Computed values

[ωB97M-V//ωB97X-D3(BJ)] gaseous InCl(OH), name: chloro(hydroxo)indium: In 5s share of the orbital emptied by vertical ionization = 44 %, Cl 3p share of the orbital emptied by vertical ionization = 17 %, O 2p share of the orbital emptied by vertical ionization = 17 %, In 5p share of the orbital emptied by vertical ionization = 15 %, share of the orbital emptied by vertical ionization that lies outside the free atoms' occupied shells = 6 %, root-mean-square radius of the orbital emptied by vertical ionization = 1.9 Å
[ωB97M-V//ωB97X-D3(BJ)] gaseous InCl(OEt), name: chloro(ethoxo)indium: In 5s share of the orbital emptied by vertical ionization = 40 %, O 2p share of the orbital emptied by vertical ionization = 19 %, Cl 3p share of the orbital emptied by vertical ionization = 16 %, In 5p share of the orbital emptied by vertical ionization = 15 %, share of the orbital emptied by vertical ionization that lies outside the free atoms' occupied shells = 6 %, root-mean-square radius of the orbital emptied by vertical ionization = 2.0 Å
[ωB97M-V//ωB97X-D3(BJ)] gaseous InCl2(OH2), name: aquadichloroindium: In 5s share of the orbital emptied by vertical ionization = 43 %, Cl 3p share of the orbital emptied by vertical ionization = 31 %, In 5p share of the orbital emptied by vertical ionization = 18 %, share of the orbital emptied by vertical ionization that lies outside the free atoms' occupied shells = 7 %, root-mean-square radius of the orbital emptied by vertical ionization = 2.0 Å
[ωB97M-V//ωB97X-D3(BJ)] gaseous InMe(O2CH), name: (formato)(methyl)indium: In 5s share of the orbital emptied by vertical ionization = 33 %, In 5p share of the orbital emptied by vertical ionization = 31 %, C 2p share of the orbital emptied by vertical ionization = 19 %, O 2p share of the orbital emptied by vertical ionization = 6 %, share of the orbital emptied by vertical ionization that lies outside the free atoms' occupied shells = 6 %, root-mean-square radius of the orbital emptied by vertical ionization = 1.9 Å
[ωB97M-V//ωB97X-D3(BJ)] gaseous In(OMe)2, name: dimethoxoindium: In 5s share of the orbital emptied by vertical ionization = 40 %, O 2p share of the orbital emptied by vertical ionization = 34 %, In 5p share of the orbital emptied by vertical ionization = 15 %, share of the orbital emptied by vertical ionization that lies outside the free atoms' occupied shells = 5 %, root-mean-square radius of the orbital emptied by vertical ionization = 2.0 Å
[ωB97M-V//ωB97X-D3(BJ)] gaseous In(NH2)2, name: diamidoindium: In 5s share of the orbital emptied by vertical ionization = 36 %, N 2p share of the orbital emptied by vertical ionization = 30 %, In 5p share of the orbital emptied by vertical ionization = 23 %, share of the orbital emptied by vertical ionization that lies outside the free atoms' occupied shells = 6 %, root-mean-square radius of the orbital emptied by vertical ionization = 1.9 Å
[ωB97M-V//ωB97X-D3(BJ)] gaseous In(OiPr)2, name: diisopropoxoindium: In 5s share of the orbital emptied by vertical ionization = 38 %, O 2p share of the orbital emptied by vertical ionization = 32 %, In 5p share of the orbital emptied by vertical ionization = 14 %, C 2p share of the orbital emptied by vertical ionization = 6 %, H 1s share of the orbital emptied by vertical ionization = 4 %, share of the orbital emptied by vertical ionization that lies outside the free atoms' occupied shells = 5 %
[ωB97M-V//ωB97X-D3(BJ)] gaseous InCl2, name: indium dichloride: In 5s share of the orbital emptied by vertical ionization = 43 %, Cl 3p share of the orbital emptied by vertical ionization = 36 %, In 5p share of the orbital emptied by vertical ionization = 16 %, share of the orbital emptied by vertical ionization that lies outside the free atoms' occupied shells = 5 %, root-mean-square radius of the orbital emptied by vertical ionization = 2.0 Å